Simulation summary

According to PBE+D3(BJ), a neutral S interstitial in ordered Cd0.5Zn0.5PS3 (C2) (30-atom cell) has a maximum change in position of a host atom of 0.965 Å.